Computed values

DFT-r2SCAN predicts that a neutral missing Rh atom in LaLuRh6B4 in P6/mmm (supercell of 36 atoms) has an average outward displacement of the defect's nearest neighbors of 0.006 Å and a maximum atomic displacement in the host lattice of 0.143 Å.
DFT-PBEsol gives a neutral missing Ti atom (site 1 of 2) in Ti4HgPbC2 in P-6m2 (supercell of 32 atoms) an average outward displacement of the defect's nearest neighbors of 0.088 Å and a maximum atomic displacement in the host lattice of 0.088 Å.